{"formula": "CuKSe3Zr", "sg": "#63", "case": "F_Se, Wyckoff site 8f, x = 0, y = 0.38, z = 0.55, optimal growth conditions for forming this defect", "xc": "r2SCAN with HSE06 band edges", "remark": "further charges may be stable", "formation energy with Fermi level at valence band top (charge +1) [eV]": 0.53}
{"formula": "Al2O3", "sg": "C2/m", "case": "Br migration by the interstitial mechanism, θ-phase, charge -1", "xc": "DFT-r2SCAN", "remark": "In r2SCAN a form with the displaced host atom further from the guest, or the host further rearranged, lies up to 0.5 eV below the lowest compact form", "migration barrier (along [0 1 0]) [eV]": 1.31, "upper bound on the migration barrier (within the (2 0 -1) plane) [eV]": 3.81}